## polar orthorhombic Hf0.5Zr0.5O2(001) thin film (space group Pca2_1) with silicon-terminated CoSi2(001) top and bottom electrodes shorted together, 8 cation planes thick, ordered alloy, fluorite-type CoSi2 strained to fit the film, abrupt single-domain model, polarization counted from cubic fluorite, with 1/2 N added for each outermost cation at its top interface, at the bottom electrode
PBEsol with a finer k-mesh on r2SCAN+rVV10 geometries results
remark: the same calculation in r2SCAN+rVV10 missed its lab check; the electrode is strained by up to 5.1%; includes any change in the interface's bonding
change in the electron barrier on polarization switching (pointing away from the electrode minus toward it): -0.11 eV

## inward migration of atomic sulfur at the (10-10) surface of ruthenium, 1.4 S atoms/nm², from the most stable surface site to the most stable site 2.15–4.3 Å below the surface
BEEF-vdW + harmonic transition-state theory on rescaled rev-vdW-DF2 geometries and vibrations results
remark: not checked against measurements; rough, as the saddle is mainly a motion of other atoms; the saddle leads to a state with a displaced host atom
log10 of the rate constant in s⁻¹ (200 °C): -54.5
log10 of the rate constant in s⁻¹ (300 °C): -42.8
log10 of the rate constant in s⁻¹ (400 °C): -34.7

## amorphous gallium zinc oxide with an atomic Ga:Zn ratio of 1:2, O atom (bonded to 3 Ga and 1 Zn at 1.88 to 2.12 Å), sample 4, generated by quenching, no defect introduced
r2SCAN with semicore states results
remark: such values missed their lab check; a learned potential made the glass
quadrupole coupling C_Q of ¹⁷O: 2.89 MHz

## alpha-Al2O3 in R-3c, Cl on O's site next to Zr on Al's site, charge +1, spin 1/2, about C1 symmetry, nucleus: Al with 5 O at 1.77 to 2.03 Å and 1 Cl at 2.13 Å, 4.09 Å from the atom with the most spin
PBEsol on HSE06 geometries results
remark: the sign means little, as η is near 1
quadrupole coupling eQVzz/h of ²⁷Al: -5.77 MHz

## amorphous In-Ga-Zn oxide (In:Ga:Zn = 1:1:2), O atom (neighbours Zn at 1.96 Å (which has 4 O), Zn at 1.98 Å (4 O), Zn at 2.01 Å (4 O), In at 2.20 Å (6 O); 2.57 Å from the defect) at an O vacancy (charge 0; the missing O was bonded to 1 Ga and 3 Zn; nearest metals Ga at 1.4 Å, Zn at 1.7 Å, Zn at 2.0 Å, Zn at 2.2 Å and In at 2.9 Å), 1 eV broadening, energy scale calibrated to ZnO's measured peak
r2SCAN with half a core hole results
remark: such values missed their lab check; a learned potential made the glass
onset of the O K-edge absorption (where the cross-section reaches 0.25 Mb): 531.60 eV
centroid of the O K-edge absorption (over 528 to 548 eV): 539.03 eV
peak energy of the O K-edge absorption (1st of 3 peaks): 533.7 eV
peak energy of the O K-edge absorption (2nd of 3 peaks): 541.4 eV
peak energy of the O K-edge absorption (3rd of 3 peaks): 543.2 eV

## amorphous gallium zinc oxide with an atomic Ga:Zn ratio of 5:1, Ga atom (bonded to 5 O; 3.69 Å from the defect) at an O vacancy holding one H (charge +1; as H on metal; the missing O was bonded to 3 Ga; nearest metals Ga at 1.9 Å, Ga at 2.0 Å, Ga at 2.3 Å, Ga at 3.4 Å and Ga at 3.4 Å)
HSE06 on r2SCAN geometries results
remark: such values missed their lab check; a learned potential made the glass
quadrupole coupling C_Q of ⁷¹Ga: 16.4 MHz

## monoclinic ZrO2 in P21/c, F on O's site next to interstitial F, charge -1, spin 1/2, on the O site with 3 Zr at a mean 2.09 Å, about C1 symmetry, nucleus: Zr with 6 O at 2.03 to 2.30 Å and 1 F at 2.34 Å, 3.42 Å from the atom with the most spin
PBEsol on HSE06 geometries results
net spin on the atom (in its Voronoi cell): 0.045 electrons

## fluorite CaF2, Se_{F} center
DD-RSH-CAM results
remark: the host's gap may be too wide; this method missed its lab check
transition level above valence band (+3/+1): 5.69 eV
transition level below conduction band (+3/+1): 7.65 eV
transition level above valence band (+1/0): 6.84 eV
transition level below conduction band (+1/0): 6.50 eV
transition level above valence band (0/-1): 7.86 eV
transition level below conduction band (0/-1): 5.48 eV

## reaction Al(C2H5)2(Cp)* → Al(C2H5)(Cp)* + C2H5* on Al/Ru-terminated RuAl(110)
harmonic transition-state theory on RPBE//rev-vdW-DF2 results
log10 of the reaction probability per collision from the gas (300 °C): -0.3

## monoclinic Ga2O3, N_{O}–V_{Ga}, CN(Ga site) = 4 O at 1.84 Å on average, CN(O site) = 3 Ga at 1.87 Å on average, total moment 1 μ_B in the -1 charge state and 0 μ_B in the -2 charge state, using the metastable structure of the -2 charge state
DFT-HSE06 results
remark: one charge is never the lowest (negative U)
mass-weighted displacement ΔQ between the charge states (-1/-2): 4.90 amu^½ Å
largest displacement of an atom between the charge states (-1/-2): 0.49 Å

## Si in P6_3/mmc, no. 194, hexagonal-diamond structure, in tension along [2-1-10], other stresses relaxed
DFT-r2SCAN results
volume change (at 26.2% tensile strain): 7.0 %

## Mg+Ge co-substituted GaN in the zinc blende structure (cation site fractions: Mg 8.33%, Ge 8.33%), stress-free, Ga40Mg4Ge4N48 SQS supercell, one configuration
r2SCAN+rVV10 results
effective coordination number of Ga: 4.0
mean bond length of Ga: 1.944 Å
effective coordination number of Ge: 4.0
mean bond length of Ge: 1.878 Å
effective coordination number of Mg: 4.0
mean bond length of Mg: 2.033 Å